Computed values

| Formula | Symmetry | Method | ⟨d⟩ from the Sr site to its 7 NNs [Å] |
|---|---|---|---|
| monoclinic SrAsPN4 | Cc, no. 9 | r2SCAN | 2.732 |
| monoclinic MgSrPO4F | C2/c, no. 15 | r2SCAN | 2.559 |